Computed values

LC-ωPBE-D3(BJ)/SMD//B3LYP-D4 with no outer waters and a literature proton hydration energy gives the reaction [Ce(C10H12N2O8)(H2O)2]⁻(aq) ⇌ [Ce(C10H12N2O8)(OH)]²⁻(aq) + H2O + H⁺(aq) (ligand, in any protonation state: ethylenediaminetetraacetate) (remark: the same calculation in ωB97M-V/SMD missed its lab check; the method's mean absolute error on like measurements is 4.1 log units) a pK_a at 25 °C of 14.0.
ωB97M-V/SMD//B3LYP-D4 with 12 explicit outer waters plus a DLPNO-CCSD(T) correction found without them gives the aqueous equilibrium [Cd(C2H7NO)(H2O)4]²⁺ + H2O ⇌ [Cd(C2H7NO)(OH)(H2O)4]⁺ + H⁺ (ligand, in any protonation state: ethanolamine) (remark: the same calculation in ωB97M-V/SMD missed its lab check; the method's mean absolute error on like measurements is 1.9 log units) a pK_a at 25 °C of 10.8.
PBE0-D3(BJ)/SMD//B3LYP-D4 with no outer waters and a literature proton hydration energy predicts that the aqueous equilibrium [Sr(C4H5O6)(H2O)7]⁺ ⇌ [Sr(C4H4O6)(H2O)6] + H2O + H⁺ (ligand, in any protonation state: L-tartrate) (remark: the same calculation in ωB97M-V/SMD missed its lab check; the method's mean absolute error on like measurements is 4.1 log units) has a pK_a at 25 °C of 4.9.
PBE0-D3(BJ)/SMD//B3LYP-D4 with no outer waters and a literature proton hydration energy gives the acid dissociation [Pb(H2PO4)(H2O)4]⁺ ⇌ [Pb(HPO4)(H2O)4] + H⁺ in water (ligand, in any protonation state: phosphate) (remark: the same calculation in ωB97M-V/SMD missed its lab check; the method's mean absolute error on like measurements is 4.1 log units) a pK_a at 25 °C of 5.8.
ωB97M-V/SMD//B3LYP-D4 with no outer waters and a literature proton hydration energy predicts that the dissociation equilibrium [Hg(C6H5N3)(H2O)5]²⁺ ⇄ H⁺ + [Hg(C6H5N3)(OH)(H2O)2]⁺ + 2 H2O in aqueous medium (ligand, in any protonation state: benzotriazole) (remark: this method missed its lab check; the method's mean absolute error on like measurements is 4.1 log units) has a pK_a at 25 °C of -3.4 and a standard Gibbs free energy of reaction at 25 °C of -19.6 kJ/mol.
r²SCAN-D4/SMD//B3LYP-D4 with 12 explicit outer waters gives the aqueous equilibrium [Pd(SO4)(H2O)3] ⇌ [Pd(SO4)(OH)(H2O)2]⁻ + H⁺ (ligand, in any protonation state: sulfate) (remark: the same calculation in ωB97M-V/SMD missed its lab check; the method's mean absolute error on like measurements is 2.6 log units) a pK_a at 25 °C of 6.0.
ωB97M-V/SMD//B3LYP-D4 with 12 explicit outer waters gives the aqueous equilibrium [Pb(C2H5O7P2)(H2O)3]⁻ ⇌ [Pb(C2H4O7P2)(H2O)]²⁻ + 2 H2O + H⁺ (ligand, in any protonation state: 1-hydroxyethane-1,1-diphosphonate) (remark: this method missed its lab check; the method's mean absolute error on like measurements is 1.6 log units) a pK_a at 25 °C of 3.5 and a standard Gibbs free energy of reaction at 25 °C of 20.1 kJ/mol.
LC-ωPBE-D3(BJ)/SMD//B3LYP-D4 with no outer waters and a literature proton hydration energy gives the aqueous equilibrium [Zr(C2H4NO2)2(OH)2(H2O)] ⇌ [Zr(C2H4NO2)2(OH)3]⁻ + H⁺ (ligand, in any protonation state: glycinate) (remark: the same calculation in ωB97M-V/SMD missed its lab check; the method's mean absolute error on like measurements is 4.1 log units) a pK_a at 25 °C of 7.4.
PBE0-D3(BJ)/SMD//B3LYP-D4 with no outer waters and a literature proton hydration energy predicts that the ionization of [Co(C6H5O7)(H2O)3] in water to its conjugate base [Co(C6H4O7)(H2O)3]⁻ and H⁺ (ligand, in any protonation state: citrate) (remark: the same calculation in ωB97M-V/SMD missed its lab check; the method's mean absolute error on like measurements is 4.1 log units) has a pK_a at 25 °C of 8.8.
ωB97M-V/C-PCM//B3LYP-D4 with no outer waters and a literature proton hydration energy gives [Ni(NH2OH)(H2O)5]²⁺(aq) ⇌ [Ni(NH2OH)(OH)(H2O)4]⁺(aq) + H⁺(aq) (ligand, in any protonation state: hydroxylamine) (remark: the same calculation in ωB97M-V/SMD missed its lab check) a pK_a at 25 °C of 3.4.
PBE0-D3(BJ)/SMD//B3LYP-D4 with 12 explicit outer waters predicts that the dissociation equilibrium [Hg(C3H4N2)(H2O)5]²⁺ ⇄ H⁺ + [Hg(C3H4N2)(OH)(H2O)2]⁺ + 2 H2O in aqueous medium (ligand, in any protonation state: pyrazole) (remark: the same calculation in ωB97M-V/SMD missed its lab check; the method's mean absolute error on like measurements is 2.2 log units; a structure keeps a stray imaginary mode) has a pK_a at 25 °C of 1.1.
ωB97M-V/C-PCM//B3LYP-D4 with no outer waters and a literature proton hydration energy gives the reaction [GaF3(H2O)3](aq) ⇌ [GaF3(OH)(H2O)]⁻(aq) + H2O + H⁺(aq) (remark: the same calculation in ωB97M-V/SMD missed its lab check) a pK_a at 25 °C of 1.2.
PBE0-D3(BJ)/SMD//B3LYP-D4 with 12 explicit outer waters predicts that the acid dissociation [Y(C6H6O7)(H2O)5]⁺ ⇌ [Y(C6H5O7)(H2O)5] + H⁺ in water (ligand, in any protonation state: citrate) (remark: the same calculation in ωB97M-V/SMD missed its lab check; the method's mean absolute error on like measurements is 2.2 log units) has a pK_a at 25 °C of 3.7.
DLPNO-CCSD(T)/CBS//B3LYP-D4 plus ωB97M-V/SMD solvation with no outer waters and a literature proton hydration energy predicts that the ionization equilibrium [B(H3SiO4)(OH)2] + H2O ⇌ H⁺ + [B(H3SiO4)(OH)3]⁻ in water (ligand, in any protonation state: silicate) (remark: the same calculation in ωB97M-V/SMD missed its lab check; the method's mean absolute error on like measurements is 4.4 log units) has a pK_a at 25 °C of 11.5.
r²SCAN-D4/SMD//B3LYP-D4 with no outer waters and a literature proton hydration energy gives the acid dissociation [Pt(CH3N5)(OH)(H2O)2]⁺ ⇌ [Pt(CH2N5)(OH)(H2O)2] + H⁺ in water (ligand, in any protonation state: 5-aminotetrazolate) (remark: the same calculation in ωB97M-V/SMD missed its lab check; the method's mean absolute error on like measurements is 4.0 log units) a pK_a at 25 °C of 3.5.
ωB97M-V/C-PCM//B3LYP-D4 with no outer waters and a literature proton hydration energy predicts that the reaction [Mn(C4H5O6)(H2O)4]⁺ ⇌ [Mn(C4H4O6)(H2O)3] + H2O + H⁺ in aqueous solution (ligand, in any protonation state: L-tartrate) (remark: the same calculation in ωB97M-V/SMD missed its lab check) has a pK_a at 25 °C of -1.5.
ωB97M-V/SMD//B3LYP-D4 with 12 explicit outer waters predicts that the reaction [Bi(C6H6O7)(H2O)5]⁺ ⇌ [Bi(C6H5O7)(H2O)4] + H2O + H⁺ in aqueous solution (ligand, in any protonation state: citrate) (remark: this method missed its lab check; the method's mean absolute error on like measurements is 1.6 log units) has a pK_a at 25 °C of 0.5 and a standard Gibbs free energy of reaction at 25 °C of 3.1 kJ/mol.
PBE0-D3(BJ)/SMD//B3LYP-D4 with no outer waters and a literature proton hydration energy gives the reaction [Ca(C2H3O2)(H2O)6]⁺ ⇌ [Ca(C2H3O2)(OH)(H2O)4] + H2O + H⁺ in aqueous solution (ligand, in any protonation state: acetate) (remark: the same calculation in ωB97M-V/SMD missed its lab check; the method's mean absolute error on like measurements is 4.1 log units) a pK_a at 25 °C of 16.5.
ωB97M-V/C-PCM//B3LYP-D4 with no outer waters and a literature proton hydration energy predicts that [Cr(HSO4)(H2O)5]²⁺(aq) ⇌ [Cr(SO4)(H2O)5]⁺(aq) + H⁺(aq) (ligand, in any protonation state: sulfate) (remark: the same calculation in ωB97M-V/SMD missed its lab check) has a pK_a at 25 °C of -14.9.
PBE0-D3(BJ)/SMD//B3LYP-D4 with 12 explicit outer waters gives the aqueous equilibrium [Pb(C6H6O7)(H2O)5] ⇌ [Pb(C6H5O7)(H2O)2]⁻ + 3 H2O + H⁺ (ligand, in any protonation state: citrate) (remark: the same calculation in ωB97M-V/SMD missed its lab check; the method's mean absolute error on like measurements is 2.2 log units) a pK_a at 25 °C of 1.4.
PBE0-D3(BJ)/SMD//B3LYP-D4 with no outer waters and a literature proton hydration energy predicts that [Au(NO3)(H2O)3]²⁺(aq) ⇌ [Au(NO3)(OH)(H2O)2]⁺(aq) + H⁺(aq) (ligand, in any protonation state: nitrate) (remark: the same calculation in ωB97M-V/SMD missed its lab check; the method's mean absolute error on like measurements is 4.1 log units) has a pK_a at 25 °C of -14.0.
r²SCAN-D4/SMD//B3LYP-D4 with 12 explicit outer waters gives the reaction [FeCl3(H2O)3](aq) ⇌ [FeCl3(OH)(H2O)]⁻(aq) + H2O + H⁺(aq) (remark: the same calculation in ωB97M-V/SMD missed its lab check; the method's mean absolute error on like measurements is 2.6 log units) a pK_a at 25 °C of 4.5.